Calculated properties

regular Si-Si bond near the Si(001)/SiO2 interface (nitrided SiO2), 1.2 angstroms inside the silicon from interface 1 by TASK (remark: one site in one model; shallow levels aren't counted) => charge state of lowest formation energy over the whole Si band gap 0.00 e
an O vacancy near the interface of Si4O5N2 on Si(001), 0.6 Å into the Si from interface 2, at a site bonded to 2 Si by DFT (r2SCAN) (remark: one site in one model; shallow levels aren't counted; a nearby site is lower; a lower state of another sort isn't counted) => charge state of lowest formation energy over the whole Si band gap 0.00 e
O vacancy near the interface of a HfO2 and SiO2 bilayer on Si(001), HfO2 outermost, interface 2: first SiO2/HfO2 interface, depth in amorphous HfO2: 1.6 Å, nearest neighbors of site: 3 Hf by TASK (remark: one site in one model; shallow levels aren't counted; the defect moves or rebonds away from this site; a lower structure may be missing) => charge state of lowest formation energy over the whole Si band gap 2 e
Si dangling bond (backed by three Si) with added NH2 near the interface of HfO2 on Si(001), at a depth of 0.6 Å in Si, measured from interface 1 between its upper (001) face and HfO2 by HISS (remark: one site in one model; shallow levels aren't counted; a lower structure may be missing; the passivant also bonds to other atoms) => charge state of lowest formation energy over the whole Si band gap 0.00 e